DFT results

With PBE+D3(BJ), we obtain for Zn3S2Se (space group P3m1, #156) (under biaxial strain of -3% in the (0001) plane) a volume of 20.1 Å³ per atom.